{"compound": "SrBaHf2O6", "space_group": "No. 65", "system": "keeping the SrBaTi2O6 lattice", "method": "vdW-DF-cx", "remark": "doubtful", "harmonic average of the effective mass of holes over crystal directions [m_e]": 1.114}
{"compound": "As3Se2S", "space_group": "No. 164", "system": "at 15 gigapascals", "method": "PBE+D3(BJ)", "calculated band gap [eV]": 0.00}
{"compound": "TaCrN2", "space_group": "No. 174", "method": "GGA-PBE", "magnetic moment [μB/atom]": 0.30}
{"compound": "LuGaPAs", "space_group": "No. 25", "system": "-1.6% (010) biaxial strain", "method": "GGA-PBEsol", "remark": "without LO-TO splitting", "ω_max(Γ) [cm-1]": 317}
{"compound": "InAl3", "space_group": "No. 65", "method": "GGA-PBEsol", "polycrystalline transverse sound velocity [km/s]": 1.980, "Debye temperature ΘD from the average sound velocity [K]": 250.8}
{"compound": "GeSi7", "space_group": "No. 115", "method": "GFN1-xTB (tight binding)", "incompressibility [GPa]": 83}
{"compound": "Ga4TeSe3", "space_group": "P2/m", "system": "+1.5% biaxial strain in the (001) plane", "method": "PET-MAD-S 1.6+D3(BJ) (machine-learned potential)", "total energy per atom referenced to zero strain [meV/atom]": 3.838, "avg. in-plane stress (+ = tension) [GPa]": 1.542}
{"compound": "SrMnCoAs2", "space_group": "No. 119", "system": "+1.6% (001) biaxial strain", "method": "GGA-PBEsol", "a [Å]": 3.956, "unit-cell parameter c [Å]": 11.29, "density ρ [g/cm³]": 6.608, "⟨dNN⟩ [Å]": 2.492, "smallest first-neighbour distance of arsenic [Å]": 2.304, "d_max from As to its first coordination shell [Å]": 2.304}
{"compound": "VReS2Te2", "space_group": "No. 187", "method": "r²SCAN+D3(BJ)", "magnetic moment [μB/atom]": 0.19}
{"compound": "CaAgGaSb2", "space_group": "No. 156", "system": "+0.5% (10-10) biaxial strain", "method": "SevenNet-0 (machine-learned potential)", "total energy per atom referenced to zero strain [meV/atom]": 0.163, "avg. in-plane stress (+ = tension) [GPa]": 0.189}
{"compound": "Ba3Ti2SnO9", "space_group": "Pmm2", "system": "+1.5% uniaxial strain along [010]", "method": "GGA-PBEsol", "d_max from Sn to its first coordination shell [Å]": 2.131, "mean transverse normal strain [%]": -0.444}
{"compound": "double perovskite Ba2CaMoO6", "method": "GW (G0W0@PBE)", "calculated band gap [eV]": 3.55}
{"compound": "CoCu2", "space_group": "No. 139", "system": "+1.2% [001]/[100] shear strain", "method": "MEAM (force field)", "total energy per atom referenced to zero strain [meV/atom]": 0.417, "shearing stress [GPa]": 0.951}
{"compound": "hafnium germanate", "space_group": "No. 30", "method": "GGA-PBE", "remark": "doubtful", "average Hf-site bond length (6 nearest neighbors) [Å]": 2.096}
{"compound": "MnCoPd2", "space_group": "Pmmm", "system": "+0.5% uniaxial strain along [001]", "method": "GGA-PBE", "magnetic moment [μB/atom]": 1.59}
{"compound": "V2TaNbO8", "space_group": "No. 44", "method": "PET-OMat-S (machine-learned potential)", "incompressibility [GPa]": 201}
{"compound": "Li5SbO5", "space_group": "No. 12", "system": "uniaxially strained by +3% along [001]", "method": "GGA-PBEsol", "remark": "without LO-TO splitting", "ω_max(Γ) [cm-1]": 693}
{"compound": "Mg3Zn2Se5", "space_group": "No. 139", "method": "GGA-PBEsol", "V/N [Å3/atom]": 19.5}
{"compound": "Sn3Si3C2", "space_group": "No. 156", "method": "PET-OMAD-S (machine-learned potential)", "E_f [eV per atom]": 1.22}
{"compound": "InAlP2", "space_group": "No. 115", "method": "rVV10", "V/N [Å3/atom]": 23.7}
{"compound": "MgZn7S6Se2", "space_group": "No. 156", "system": "-1.5% (0001) biaxial strain", "method": "PET-OMat-S (machine-learned potential)", "V/N [Å3/atom]": 20.9}
{"compound": "antiperovskite Ca3PbO", "space_group": "Pm-3m", "system": "at 1 GPa", "method": "PW91", "remark": "doubtful", "arithmetic mean of the Voigt and Reuss shear moduli [GPa]": 44.17, "VRH Young's modulus [GPa]": 106.0, "second-order elastic constant C11 [GPa]": 104.0, "second-order elastic constant C12 [GPa]": 36.20, "second-order elastic constant C44 [GPa]": 52.74, "polycrystalline Poisson's ratio ν (Hill average)": 0.200}
{"compound": "Al5InN4As2", "space_group": "No. 8", "system": "uniaxially strained by -1.2% along [001]", "method": "GGA-PBEsol", "density of states N(E) averaged over approximately EF ± 0.4 eV [states/eV per atom]": 0.047, "total energy per atom referenced to zero strain [meV/atom]": 0.727, "uniaxial stress (+ tensile, − compressive) [GPa]": -1.337}
{"compound": "zirconium titanate", "space_group": "No. 8", "system": "uniaxially strained by +1.6% along [010]", "method": "PET-OMAD-S (machine-learned potential)", "total energy per atom referenced to zero strain [meV/atom]": 1.832, "uniaxial stress (+ tensile, − compressive) [GPa]": 2.807}
{"compound": "Ge3Si", "space_group": "No. 187", "system": "uniaxially strained by +1% along [0001]", "method": "r²SCAN", "total energy per atom referenced to zero strain [meV/atom]": 1.130, "uniaxial stress (+ tensile, − compressive) [GPa]": 1.815}
{"compound": "potassium hexafluoropalladate(IV)", "space_group": "No. 225", "method": "LDA (VWN)", "remark": "doubtful", "harmonic average of the effective mass of holes over crystal directions [m_e]": 4.668}
{"compound": "Ag2YInTe4", "space_group": "No. 82", "method": "r²SCAN", "remark": "doubtful", "harmonic average of the effective mass of holes over crystal directions [m_e]": 0.702}
{"compound": "silicon dioxide", "space_group": "No. 139", "system": "uniaxially strained by -3% along [100]", "expt.": "unstrained SiO2 (amorphous): band gap 8.8 eV (photoconductivity threshold taken as the gap)", "method": "r²SCAN", "calculated band gap [eV]": 6.08}
{"compound": "In2Al3P5", "space_group": "No. 44", "system": "+1% (100) biaxial strain", "method": "GFN1-xTB (tight binding)", "total energy per atom referenced to zero strain [meV/atom]": 1.888, "avg. in-plane stress (+ = tension) [GPa]": 1.288}
{"compound": "huntite-type GdGa3B4O12", "method": "GGA-PBE", "E_f [eV per atom]": -2.36}
{"compound": "HfZr2TiSi4", "space_group": "No. 6", "system": "+0.8% (100) biaxial strain", "method": "GGA-PBEsol", "d_max from Zr to its first coordination shell [Å]": 2.929, "ε⊥ (normal to the (100) plane) [%]": -0.411}
{"compound": "ScPd", "space_group": "Pm-3m", "method": "GGA-PBEsol", "density of states N(E) averaged over approximately EF ± 0.2 eV [states/eV per atom]": 0.672, "mean Fermi velocity ⟨vF⟩ [10⁵ m/s]": 6.270}